DFT results

formula  symmetry  system  method  remark  result
alpha-Al2O3  R-3c  interstitial Ta, charge 0, spin 1/2, about C1 symmetry, nucleus: O with 3 Al at 1.81 to 1.93 Å and 1 Ta at 2.18 Å, 2.18 Å from the atom with the most spin  DD-PBE0 on HSE06 geometries  the sign means little, as η is near 1  ¹⁷O quadrupolar coupling constant CQ -1.40 MHz
clean TiO2 anatase (101)  -  ordered monolayer of the carboxylic acid C12H22O2 (R-COOH → RCOO* + H*, R = undec-10-enyl, H* on a surface anion)  BEEF-vdW on rev-vdW-DF2 geometries  this kind of calculation missed its lab check  coverage Γ of lowest E per molecule (tested at 2.58, 3.45 and 5.17) 3.45 molecules/nm²
gas-phase formation of Mo(CH3)4F2 and Al(CH3)2F from Mo(CH3)3F3 and Al(CH3)3 via ligand exchange  -  -  transition-state theory with Eckart tunneling on PBE0-D3(BJ)//ωB97X-D3(BJ)  not checked against measurements; in ωB97M-V at 300 °C it's limited by collisions, so only an upper bound; overstated, as the saddle lies below the reactants  log10 k_HPL at 100 °C (k in cm³/molecule/s) -9.5; log10 k_HPL at 200 °C (k in cm³/molecule/s) -9.5; log10 k_HPL at 300 °C (k in cm³/molecule/s) -10.1; log10 k_HPL at 400 °C (k in cm³/molecule/s) -10.8
F occupying the oxygen site in amorphous 1:4:1 In-Ga-Zn oxide  -  at an O site originally bonded to Ga at 1.82 Å, Ga at 2.03 Å, Ga at 2.18 Å, In at 2.34 Å  HSE06 (relaxed in HSE06)  a learned potential made the glass; not checked against measurements; one site in one model  ΔE for filling V_O with ½F2 (q = 0 → +1, EF = E_CBM, negative if favorable) -4.07 eV; ΔE for filling V_O with ½F2 (q = +2 → +1, EF = E_CBM, negative if favorable) -4.74 eV
ordered Hf0.5Zr0.5O2  #7  pair made of a scandium atom occupying a hafnium lattice site and a silicon atom occupying a hafnium lattice site, polar orthorhombic phase, Hf and Zr in alternate (001) planes, charge -1, C1 symmetry, local vibrational mode: the 3rd highest of 3  r2SCAN  the structure may be metastable in r2SCAN; may lie within the host's longitudinal optical band  mode kinetic energy fraction on the defect Si 0.36; fractional contribution to the kinetic energy of the mode from one oxygen atom located 1.68 Å from the defect silicon 0.20; fractional contribution to the kinetic energy of the mode from one oxygen atom located 1.69 Å from the defect silicon 0.16; fractional contribution to the kinetic energy of the mode from one oxygen atom located 1.67 Å from the defect silicon 0.07; fractional contribution to the kinetic energy of the mode from one oxygen atom located 1.65 Å from the defect silicon 0.02
adsorbate-free Ir(111)  -  surface Ir atom (bonded to 9 Ir, and to Cl and Ti of the adsorbate; 0.1 Å above the adsorbate-free surface's top heavy atom; one of 2 alike) beside the adsorbed product of the step TiCl4 → TiCl3* + Cl*, coverage 0.98 per nm²  r2SCAN ΔSCF on r2SCAN+rVV10 geometries  its lab check passed, but had no case like this; the product may have lower forms  Ir 4f7/2 binding energy (referenced to the Fermi level, calibrated to one measured line) 60.45 eV; EB(Ir 4f7/2) − EB(substrate Ir 4f7/2) -0.36 eV; Ir 4f7/2 CLS in the initial-state approximation, relative to the substrate peak -0.37 eV; Ir 4f7/2 final-state shift vs. the substrate line 0.01 eV
p(2×2) asymmetric-dimer model of clean Ge(100)  -  one impact of a neutral 15 eV Ar atom, incident along the normal, aimed at a point 0.1 Å from the highest Ge atom, on a line that passes 0.10 Å from Ge at the top and 1.87 Å from Ge 1.6 Å below the top, slab at 0 K  PBEsol on r2SCAN geometries  not checked against measurements; the slab is thin for this impact; not converged with the k-mesh; one trajectory, not a mean  E(relaxed slab) + E(departed species at rest) − E(initial slab) − E(free projectile) 4.29 eV
wurtzite aluminum nitride  #186  pair made of a hafnium atom occupying an aluminum lattice site and a zirconium atom occupying an aluminum lattice site, charge -1, spin 1/2, about Cs symmetry, nucleus: Hf with 5 N at 2.08 to 2.86 Å, part of the defect, 2.78 Å from the atom with the most spin  DD-PBE0 on HSE06 geometries  -  site spin magnetisation (Voronoi-cell integration) 0.195 electrons
reaction Ru(acac)2(CO)2* → Ru(acac)(CO)2* + acac* on Al-terminated RuAl(100) precovered with 14.9 Al per nm²  -  1.61 nm² cell, acac: acetylacetonate  rev-vdW-DF2  this method missed its lab check on clean surfaces' barriers; the layer is metastable; DFT didn't follow the whole path  Ea,app (from the gas-phase reactant) -1.11 eV
In2O3 (Ia-3) with B on 3.12% of the In sites (9.5×10²⁰ cm⁻³)  -  periodic array of neutral dopants, site beside 6 O, at the undoped r2SCAN lattice, lowest competing form, moved to the site beside 6 O, site symmetry 3  r2SCAN  not checked against measurements  relative energy versus the ground-state form with site point symmetry 1 0.24 eV; average B nearest-neighbor distance 2.213 Å; shortest bond length around B 1.410 Å; longest first-neighbour distance around the boron atom 3.017 Å; magnitude of the B off-centring from the lattice site 1.04 Å
C-type scandium oxide  -  pair made of an aluminum atom occupying a scandium lattice site and a vacancy on the oxygen sublattice, charge 0, on the Sc site with 6 O at 2.12 Å, atom: Al with 5 O at 1.90 to 1.97 Å, part of the defect  r2SCAN  the vacancy's electrons may be shared out unevenly  Al Bader charge q (ground state) 2.29 e
(100)-oriented NiO with a clean surface  -  etch step COF2(g) → COF (on 1 Ni and 1 O) + F (on 2 Ni), with the surface's Ni-O parted (COF2 breaking its C-F bond), 1.38 nm² cell  ωB97M-V//r2SCAN+rVV10  not checked against measurements; no Hubbard U; the adsorbed state is a chemically bound adduct; the path starts from an adduct  adsorption energy before reaction (negative if bound) -1.06 eV
rock salt AlN with Be on 12.5% of the cation sites and Zr on 12.5% of the cation sites  -  stress-free, one quasi-random Al36Be6Zr6N48 cell  r2SCAN  not checked against measurements  a-axis length 4.140 Å
quartz (silica)  #154  pair made of a hafnium atom occupying a silicon lattice site and a sulfur atom occupying an oxygen lattice site, charge -1, spin 1/2, about C1 symmetry, nucleus: O with 2 Si at 1.61 to 1.62 Å, 3.39 Å from the atom with the most spin  HSE06  this charge is never the stable one  principal component of A(¹⁷O) with the smallest absolute value -11.7 MHz; ¹⁷O principal hyperfine coupling constant (middle by magnitude) -11.8 MHz; principal component of A(¹⁷O) with the largest absolute value -14.9 MHz; core-polarization contribution to the ¹⁷O isotropic hyperfine coupling constant 0.42 MHz
unsupported 12-cation-layer (101) slab cleaved from ferroelectric o-HfO2 (Pca21)  -  polar axis c, with 1 × (F⁻ added on the positive face and O replaced by F on the negative face) per 36 Å² cell  LDA on r2SCAN+rVV10 geometries  not checked against measurements; the bare film is only metastable  per-pair energy of placing charges on the bare film's surfaces by reaction with HF and elimination of H2O (negative means energetically favourable) -4.950 eV
rock-salt PbSe  Fm-3m  Y on Pb's site  HSE06  a further charge may be stable; this method missed its lab check  highest thermodynamically stable charge state 1 e; lowest stable defect charge state 0.00 e